First-principles data

MnFeP₂ (Pmn2₁, No. 31) by PET-OMat-S (machine-learned potential) => bulk modulus B_0 177 GPa